Formula  Space group  System  Functional  Remark  Result
Sc₂GaAlN₄  I4̄  -  MACE-MPA-0 (machine-learned potential)  without LO-TO splitting  top zone-centre optical mode 612 1/cm
Cu₂Al₉  P2₁/c  -  DFT-PBEsol  -  average volume per atom 15.6 Å³ per atom
BaNiO2  Cmcm  +0.8% biaxial strain in the (100) plane  DFT-HSE06  -  computed bandgap 2.95 eV
CuIn₅  P4/mmm  (100) plane strained biaxially by -1.5%  DFT-r2SCAN  -  electronic DOS in a window of about ±0.2 eV centered on the Fermi energy 0.435 states/eV per atom; strain-induced change in total energy 1.951 meV per atom; mean in-plane stress (negative in compression) -0.684 GPa